Calculated properties

Task: estimate the HISS result for Al on Ge's site next to Ga on Ge's site in diamond-cubic Ge (Fd-3m) (net spin 1 μB at charge -1 and 0 μB at charge -2) (remark: the pair isn't bound at some charges; such values missed their lab check).
Answer: vertical emission energy for radiative capture of an electron by the defect in charge state -1 0.44 eV and vertical absorption energy for exciting a valence band electron to the defect at charge -1 0.63 eV

Task: estimate the hybrid DFT (HSE06) result for a complex of a scandium dopant on a hafnium site and a copper interstitial in baddeleyite-type hafnium(IV) oxide (net spin 1 μB at charge +1 and 0 μB at charge 0) (remark: such energies were too low in their lab check).
Answer: vertical emission energy for radiative capture of an electron by the defect in charge state +1 1.49 eV and vertical absorption energy for exciting an electron from the defect at charge 0 to the conduction band 4.57 eV

Q: What does DD-r2SCAN give for N on O's site next to interstitial H in bixbyite In2O3 (Ia-3) (net spin 1 μB at charge +3 and 0 μB at charge +2, in a metastable form at charge +2) (remark: it has rearranged away from the named sites; one charge is never the lowest (negative U); the pair isn't bound at some charges; such values missed their lab check)?
A: The vertical emission energy for radiative capture of an electron by the defect in charge state +3 is 0.14 eV and the vertical absorption energy for exciting an electron from the defect at charge +2 to the conduction band is 3.02 eV.

Q: What does DD-r2SCAN give for a complex of antimony on a lattice site and antimony on a lattice site in elemental silicon (net spin 0 μB at charge +2 and 1 μB at charge +1) (remark: the pair isn't bound at some charges; depends on the cell's size; such values missed their lab check)?
A: The vertical emission energy for radiative capture of an electron by the defect in charge state +2 is 0.28 eV, the vertical absorption energy for exciting an electron from the defect at charge +1 to the conduction band is 0.31 eV, the E_em for hole capture at q = +1 (vertical, if radiative) is 0.84 eV and the vertical absorption energy for exciting a valence band electron to the defect at charge +2 is 0.87 eV.

Q: What does HISS give for C on La's site in hexagonal La2O3 (P-3m1) (net spin 1 μB at charge 0 and 0 μB at charge -1, in a metastable form at charge 0) (remark: it has rearranged away from the named sites; one charge is never the lowest (negative U); such values missed their lab check)?
A: The vertical emission energy for radiative capture of an electron by the defect in charge state 0 is 0.65 eV and the vertical absorption energy for exciting an electron from the defect at charge -1 to the conduction band is 4.81 eV.

Task: estimate the DD-r2SCAN result for Ir on Ga's site in zinc-blende GaAs (F-43m) (net spin 1 μB at charge +1 and 2 μB at charge 0) (remark: the spin is unsure; such values missed their lab check).
Answer: vertical emission energy for radiative capture of an electron by the defect in charge state +1 0.67 eV, vertical absorption energy for exciting an electron from the defect at charge 0 to the conduction band 0.93 eV, E_em for hole capture at q = 0 (vertical, if radiative) 0.41 eV and vertical absorption energy for exciting a valence band electron to the defect at charge +1 0.68 eV

Q: What does hybrid DFT (HSE06) give for N on O's site in ZrSiO4 (I41/amd) (net spin 1 μB at charge 0 and 0 μB at charge -1) (remark: such energies were too low in their lab check)?
A: The vertical emission energy for radiative capture of an electron by the defect in charge state 0 is 2.74 eV, the vertical absorption energy for exciting an electron from the defect at charge -1 to the conduction band is 5.22 eV, the E_em for hole capture at q = -1 (vertical, if radiative) is 1.23 eV and the vertical absorption energy for exciting a valence band electron to the defect at charge 0 is 3.72 eV.

Q: What does HISS give for a sulfur dopant on an oxygen site in ordered Hf0.5Zr0.5O2 (#7) (on the O site with 2 Hf + 2 Zr neighbours at a mean 2.19 Å, net spin 0 μB at charge +4 and 1 μB at charge +3, in a metastable form at charge +3) (remark: it has rearranged away from the named sites; one charge is never the lowest (negative U); an unsure charge correction; the host also self-traps holes; such values missed their lab check)?
A: The E_em for hole capture at q = +3 (vertical, if radiative) is 0.35 eV and the vertical absorption energy for exciting a valence band electron to the defect at charge +4 is 5.77 eV.

Q: What does hybrid DFT (HSE06) give for a tin dopant on a phosphorus site in gallium monophosphide (net spin 1 μB at charge 0 and 0 μB at charge -1) (remark: such energies were too low in their lab check)?
A: The vertical emission energy for radiative capture of an electron by the defect in charge state 0 is 1.44 eV, the vertical absorption energy for exciting an electron from the defect at charge -1 to the conduction band is 1.91 eV, the E_em for hole capture at q = -1 (vertical, if radiative) is 0.35 eV and the vertical absorption energy for exciting a valence band electron to the defect at charge 0 is 0.82 eV.

Q: What does HISS give for In on C's site in C (Fd-3m) (net spin 2 μB at charge +1 and 1 μB at charge 0) (remark: such values missed their lab check)?
A: The vertical emission energy for radiative capture of an electron by the defect in charge state +1 is 4.86 eV, the vertical absorption energy for exciting an electron from the defect at charge 0 to the conduction band is 5.31 eV, the E_em for hole capture at q = 0 (vertical, if radiative) is 0.71 eV and the vertical absorption energy for exciting a valence band electron to the defect at charge +1 is 1.16 eV.

Q: What does hybrid DFT (HSE06) give for Si on Zn's site next to a vacancy of O in wurtzite ZnO (P63mc) (net spin 1 μB at charge +3 and 0 μB at charge +2) (remark: one charge is never the lowest (negative U); the pair isn't bound at some charges; such energies were too low in their lab check)?
A: The vertical emission energy for radiative capture of an electron by the defect in charge state +3 is 0.40 eV, the vertical absorption energy for exciting an electron from the defect at charge +2 to the conduction band is 2.36 eV, the E_em for hole capture at q = +2 (vertical, if radiative) is 0.19 eV and the vertical absorption energy for exciting a valence band electron to the defect at charge +3 is 2.14 eV.

Task: estimate the HISS result for a complex of a boron dopant on a silicon site and a silicon-on-nitrogen antisite in β-trisilicon tetranitride (#176) (on the N site with 3 Si neighbours at a mean 1.73 Å, net spin 0 μB at charge 0 and 1 μB at charge -1) (remark: the same atoms are lower as another defect; one charge is never the lowest (negative U); such values missed their lab check).
Answer: vertical emission energy for radiative capture of an electron by the defect in charge state 0 0.18 eV, vertical absorption energy for exciting an electron from the defect at charge -1 to the conduction band 2.97 eV, E_em for hole capture at q = -1 (vertical, if radiative) 3.66 eV and vertical absorption energy for exciting a valence band electron to the defect at charge 0 6.44 eV

Task: estimate the DFT (r2SCAN) result for Zr on Ga's site next to a vacancy of Ga in beta-Ga2O3 (C2/m) (on the Ga site with 4 O neighbours at a mean 1.84 Å and the Ga site with 4 O neighbours at a mean 1.84 Å, net spin 2 μB at charge 0 and 1 μB at charge -1) (remark: it has rearranged away from the named sites; one charge is never the lowest (negative U); such energies were too low in their lab check).
Answer: vertical emission energy for radiative capture of an electron by the defect in charge state 0 1.17 eV

Task: estimate the HISS result for a calcium dopant on a tin site in cassiterite (tin(IV) oxide) (net spin 2 μB at charge +2 and 3 μB at charge +1, in a metastable form at charge +2) (remark: may be a broken-symmetry spin state; the spin is unsure; such values missed their lab check).
Answer: vertical emission energy for radiative capture of an electron by the defect in charge state +2 2.02 eV and vertical absorption energy for exciting a valence band electron to the defect at charge +2 2.03 eV

Q: What does DFT (r2SCAN) give for a lanthanum dopant on an aluminum site in α-aluminum(III) oxide (net spin 2 μB at charge +2 and 1 μB at charge +1) (remark: one charge would lose its carrier to a band; such energies were too low in their lab check)?
A: The vertical emission energy for radiative capture of an electron by the defect in charge state +2 is 6.70 eV and the vertical absorption energy for exciting a valence band electron to the defect at charge +2 is 0.45 eV.

Q: What does DFT (r2SCAN) give for a complex of a tin dopant on a silicon site and a missing silicon atom in α-quartz silicon(IV) oxide (#154) (net spin 1 μB at charge -1 and 0 μB at charge -2, in a metastable form at charge -2) (remark: the same atoms are lower as another defect; it has rearranged away from the named sites; such energies were too low in their lab check)?
A: The vertical emission energy for radiative capture of an electron by the defect in charge state -1 is 1.80 eV, the vertical absorption energy for exciting an electron from the defect at charge -2 to the conduction band is 4.86 eV, the E_em for hole capture at q = -2 (vertical, if radiative) is 1.75 eV and the vertical absorption energy for exciting a valence band electron to the defect at charge -1 is 4.81 eV.

Task: estimate the hybrid DFT (HSE06) result for a ruthenium dopant on a titanium site in rutile (titanium(IV) oxide) (net spin 2 μB at charge +2 and 3 μB at charge +1) (remark: depends on the cell's size; such energies were too low in their lab check).
Answer: vertical emission energy for radiative capture of an electron by the defect in charge state +2 1.95 eV

Q: What does DFT (r2SCAN) give for a platinum dopant on a zirconium site in m-zirconium(IV) oxide (net spin 1 μB at charge -3 and 0 μB at charge -4, in a metastable form at charge -3) (remark: it has rearranged away from the named sites; one charge is never the lowest (negative U); the host also self-traps holes; such energies were too low in their lab check)?
A: The E_em for hole capture at q = -4 (vertical, if radiative) is 1.67 eV and the vertical absorption energy for exciting a valence band electron to the defect at charge -3 is 4.14 eV.

Task: estimate the DFT (r2SCAN) result for a rhenium dopant on an aluminum site in aluminium nitride (net spin 1 μB at charge +1 and 0 μB at charge 0) (remark: such energies were too low in their lab check).
Answer: vertical emission energy for radiative capture of an electron by the defect in charge state +1 1.49 eV, vertical absorption energy for exciting an electron from the defect at charge 0 to the conduction band 2.89 eV, E_em for hole capture at q = 0 (vertical, if radiative) 2.01 eV and vertical absorption energy for exciting a valence band electron to the defect at charge +1 3.41 eV

Task: estimate the DFT (r2SCAN) result for interstitial Ru in 4H-SiC (P63mc) (net spin 1 μB at charge +1 and 0 μB at charge 0, in a metastable form at charge +1) (remark: one charge is never the lowest (negative U); such energies were too low in their lab check).
Answer: vertical emission energy for radiative capture of an electron by the defect in charge state +1 1.04 eV, vertical absorption energy for exciting an electron from the defect at charge 0 to the conduction band 1.85 eV, E_em for hole capture at q = 0 (vertical, if radiative) 0.75 eV and vertical absorption energy for exciting a valence band electron to the defect at charge +1 1.57 eV

Task: estimate the DD-r2SCAN result for P on N's site next to a vacancy of N in wurtzite GaN (P63mc) (net spin 0 μB at charge +3 and 1 μB at charge +2) (remark: one charge is never the lowest (negative U); such values missed their lab check).
Answer: vertical emission energy for radiative capture of an electron by the defect in charge state +3 2.04 eV and vertical absorption energy for exciting a valence band electron to the defect at charge +3 1.65 eV

Task: estimate the HISS result for a phosphorus dopant on a selenium site in zinc monoselenide (net spin 1 μB at charge 0 and 0 μB at charge -1) (remark: such values missed their lab check).
Answer: vertical emission energy for radiative capture of an electron by the defect in charge state 0 1.69 eV and vertical absorption energy for exciting a valence band electron to the defect at charge 0 1.17 eV

Q: What does DFT (r2SCAN) give for a nitrogen dopant on an oxygen site in magnesium monoxide (net spin 1 μB at charge +2 and 2 μB at charge +1) (remark: one charge is never the lowest (negative U); a lower electronic state was found; one charge would lose its carrier to a band; such energies were too low in their lab check)?
A: The vertical emission energy for radiative capture of an electron by the defect in charge state +2 is 1.14 eV and the vertical absorption energy for exciting a valence band electron to the defect at charge +2 is 4.56 eV.

Task: estimate the DFT (r2SCAN) result for a magnesium dopant on a scandium site in cubic scandium sesquioxide (on the Sc site with 6 O neighbours at a mean 2.12 Å, net spin 1 μB at charge 0 and 0 μB at charge -1, in a metastable form at charge -1) (remark: the same atoms are lower as another defect; such energies were too low in their lab check).
Answer: vertical emission energy for radiative capture of an electron by the defect in charge state 0 3.36 eV and vertical absorption energy for exciting a valence band electron to the defect at charge 0 1.08 eV

Task: estimate the DD-r2SCAN result for La on Ca's site in CaF2 (Fm-3m) (net spin 1 μB at charge 0 and 0 μB at charge -1, in a metastable form at charge 0) (remark: such values missed their lab check).
Answer: vertical emission energy for radiative capture of an electron by the defect in charge state 0 0.61 eV, vertical absorption energy for exciting an electron from the defect at charge -1 to the conduction band 3.23 eV, E_em for hole capture at q = -1 (vertical, if radiative) 9.53 eV and vertical absorption energy for exciting a valence band electron to the defect at charge 0 12.15 eV